First-principles data

HSE06+D3(BJ) predicts that a regular Hf-O bond near the interface of amorphous HfO2 on monolayer MoS2 (2.1 Å into the amorphous HfO2 from interface 1, total charge 0, reaction: Hf-O + HF → Hf-F + H-O) (remark: one path at one site in one model; the start was held apart, and is no minimum; not checked against measurements) has an energy of the reaction-path starting point relative to the neutral site and HF at infinite separation of 0.27 eV.